WRh5 (P-62m), neutral V_W, 36-atom cell, W-rich by MACE-MPA-0 (machine-learned potential) => E_f 2.97 eV
Zr4NiCu (100) surface (I422), 9.8 Å film by LDA (remark: doubtful: it includes the strain energy of another functional's geometry) => surface formation energy 2.07 J/m2
Mn2Co21B6 (Fm-3m), C_B, 1 in 6 by HSE06 => density of states N(E) averaged over approximately EF ± 0.4 eV 0.248 states/eV per atom, spin polarization around the Fermi energy -22.81 %, net spin magnetic moment per cell 42.72 Bohr magnetons, highest spin moment of any atom 3.950 Bohr magnetons
Ti3Nb3Al10 (Cmmm), Hf_Nb (next to 12 Al), 1 in 6 by PBEsol => density of states N(E) averaged over approximately EF ± 0.4 eV 0.539 states/eV per atom
Mg3Zn5S5Se3 (Pm), Cl_Se (site 3 of 3), 1 in 6 by r2SCAN+rVV10 => theoretical widest band gap in the vicinity of the Fermi level 2.428 eV, theoretical energy gap between occupied and unoccupied states 0.000 eV
Sr4PSbI2 (P2/m) by HSE06 => unit cell dimension a 8.150 Å, b lattice parameter 4.687 Å, c 8.343 Å, density 4.174 g/cm³, mean nearest-neighbour distance 3.211 Å, β angle of the conventional unit cell 109.1 deg
Fe4TiSi3 (P4/mmm), neutral Si_Ti, 32-atom cell, from the pure elements by LDA (remark: doubtful: it includes the strain energy of another functional's geometry) => E_f 1.02 eV
Sc3Pt2Sn3 (P31m), neutral Sc_Sn, 24-atom cell by r2SCAN+SOC => density of states N(E) averaged over approximately EF ± 0.4 eV 0.462 states/eV per atom
Cd2HgZn5S8 (P1) by rVV10 => theoretical widest band gap in the vicinity of the Fermi level 1.099 eV, theoretical energy gap between occupied and unoccupied states 1.099 eV
AlVO4 (Pnc2), neutral O vacancy (next to 1 Al and 1 V), 24-atom cell by r²SCAN => net spin magnetic moment per cell 2 Bohr magnetons, highest spin moment of any atom 0.785 Bohr magnetons
Zr2PbC MAX phase (11-20) surface, 8.4 Å film by r²SCAN => density of states N(E) averaged over approximately EF ± 0.2 eV 0.482 states/eV per atom
Sr2Zn3Ga4Si (P-4m2) by LDA => density of states N(E) averaged over approximately EF ± 0.4 eV 0.324 states/eV per atom